hydrogen-terminated Si(001)-2×1 surface, reaction SnH4(g) + H* → SnH3* + H2(g) (exchange with a surface group; the two bonds swap partners) at a surface Ge atom next to Ge, 2.36 nm² cell; transition-state theory on HSE06-D3(BJ)//r2SCAN+rVV10 (remark: not checked against measurements); log10 of the rate constant of crossing the barrier in s⁻¹ (from the adsorbed state, 800 °C): 3.8
Si(110), with one H on each top Si atom, reaction Si-H* + MoO2Cl2 → Si-MoO2Cl* + HCl (ligand exchange on a hydrogen-ended surface), 1.25 nm² cell; transition-state theory on HSE06-D3(BJ)//r2SCAN+rVV10 (remark: not checked against measurements); log10 of the rate constant of crossing the barrier in s⁻¹ (from the adsorbed state, 300 °C): -1.9; log10 of the rate constant of crossing the barrier in s⁻¹ (from the adsorbed state, 400 °C): 0.2
alpha-cristobalite SiO2 (101) surface, single silanol coverage 4.9 /nm², reaction O-H* + VO(OiPr)3 → O-VO(OiPr)2* + iPrOH (first ligand exchange), 1.63 nm² cell; transition-state theory on rev-vdW-DF2//r2SCAN+rVV10 (remark: r2SCAN+rVV10 missed its lab check on barriers); log10 of the rate constant of crossing the barrier in s⁻¹ (from the adsorbed state, 100 °C): 3.3; log10 of the rate constant of crossing the barrier in s⁻¹ (from the adsorbed state, 200 °C): 5.2; log10 of the rate constant of crossing the barrier in s⁻¹ (from the adsorbed state, 300 °C): 6.4; log10 of the rate constant of crossing the barrier in s⁻¹ (from the adsorbed state, 400 °C): 7.2